1. hexagonal ordered ZrW0.75Mo1.25 in P-6m2: DFT (r2SCAN) mean atomic volume 18.4 Å³ per atom
2. monoclinic Li2Hf4Sb4ON in P2/m: DFT (r2SCAN) mean atomic volume 19.3 Å³ per atom
3. Li5Cd2GaGe2O10 in P21: DFT (r2SCAN) mean atomic volume 11.4 Å³ per atom
4. tetragonal ordered AlAs0.75P0.25 in I-42m: DFT (r2SCAN) mean atomic volume 22.2 Å³ per atom
5. tetragonal ordered Hf0.5Ti0.5Ir in P4/mmm: DFT (r2SCAN) mean atomic volume 16.1 Å³ per atom
6. hexagonal Ru3Ga in P6_3/mmc: DFT (r2SCAN) mean atomic volume 13.8 Å³ per atom
7. orthorhombic Cs3ErAs2 in Ibam: DFT (r2SCAN) mean atomic volume 43.1 Å³ per atom
8. orthorhombic Mg2ZnO3 in Cmcm: hybrid DFT (HSE06) mean atomic volume 9.4 Å³ per atom
9. orthorhombic NiB2 in Pmmn: DFT (LDA) mean atomic volume 7.6 Å³ per atom
10. tetragonal BaPdCd in P4/nmm: DFT-PBEsol mean atomic volume 26.7 Å³ per atom
11. cubic Sc6Cu16Al7 in Fm-3m: DFT (r2SCAN) mean atomic volume 14.5 Å³ per atom
12. triclinic Sr8LaTa6O24 in P1: hybrid DFT (HSE06) mean atomic volume 15.3 Å³ per atom
13. monoclinic AlV(P2O7)2 in P2_1: r2SCAN+rVV10 mean atomic volume 11.6 Å³ per atom
14. Sb2SeS2 in P21/m: r2SCAN+rVV10 mean atomic volume 28.4 Å³ per atom
15. tetragonal La5CoS4 in I4/m: DFT (r2SCAN) mean atomic volume 26.1 Å³ per atom
16. orthorhombic MgB3N in Immm: DFT (r2SCAN) mean atomic volume 8.9 Å³ per atom